First-principles data

At the PBE level, Al2PSb in P-4m2 shows a ΔH_f of -0.32 eV per atom.